Computed values

- GaAgTeS (I2$_1$2$_1$2$_1$): TASK theoretical excess of the least direct gap over the band gap in TASK 0.02 eV
- AlCdSbTe (R3m): TASK theoretical excess of the least direct gap over the band gap in TASK 0.00 eV
- sodium silver gallium oxide NaAgGa$_2$O$_4$ (I$\bar{4}$): TASK theoretical excess of the least direct gap over the band gap in TASK 0.37 eV
- Ca2In2SeS4 (P-3m1): TASK theoretical excess of the least direct gap over the band gap in TASK 0.00 eV